strontium yttrium tantalate in P2₁/c, vacancy on the strontium sublattice (VSr) by r2SCAN with HSE06 band edges => transition level above valence band (+2/+1) 0.05 eV, transition level below conduction band (+2/+1) 5.42 eV
FeIrBr₆ in P-31c by r2SCAN + spin-orbit coupling => magnetic anisotropy constant -0.028 MJ/m³, magnetic anisotropy energy -0.037 meV per magnetic atom
PbS(100) [Fm-3m] deposited on KN₃(001) [I4/mcm] by r2SCAN+rVV10 with HSE06 band edges (remark: this method missed its lab check) => conduction offset (film less substrate) -2.66 eV
monolayer HfS2 on Ag(100) by r2SCAN+rVV10 => change of vacuum level on adding the sheet 0.794 eV